Al2CrS4 (Fd-3m): calculated and measured properties

Density. Calculations give 3.03 g/cm³ with DFT-r2SCAN. Experiment gives 3.18 g/cm³ (spinel, X-ray density).